Simulation summary

r2SCAN meta-GGA run on Ca2Au3Ga6 (P-62m) finished: shear modulus = 28.8 GPa, Young's modulus = 76.6 GPa, Poisson ratio = 0.33, density = 8.17 g/cm³, hydrostatic bulk modulus = 73.6 GPa, universal anisotropy index = 0.10
r2SCAN+U run on NbMnLaBaO6 (P1) finished: shear modulus = 61.6 GPa, Young's modulus = 161 GPa, Poisson ratio = 0.31, density = 6.31 g/cm³, hydrostatic bulk modulus = 137 GPa, universal anisotropy index = 0.23
r2SCAN meta-GGA run on RbPO3 (P2_1/c) finished: shear modulus = 13.6 GPa, Young's modulus = 35.0 GPa, Poisson ratio = 0.29, density = 3.05 g/cm³, hydrostatic bulk modulus = 26.2 GPa, universal anisotropy index = 1.9
r2SCAN+U+rVV10 run on NiS2O6 (R3) finished: shear modulus = 18.4 GPa, Young's modulus = 45.4 GPa, Poisson ratio = 0.23, density = 3.23 g/cm³, hydrostatic bulk modulus = 25.2 GPa, universal anisotropy index = 5.4